DFT results

## Pb6 S5 Se1 in P-6m2
PBE results
calculated band gap: 1.26 eV